formula, symmetry, theory, remark, highest-frequency Γ mode without LO–TO splitting [cm-1]
monoclinic Sn2PbSi, "C2, #5", r2SCAN meta-GGA, without LO-TO splitting, 400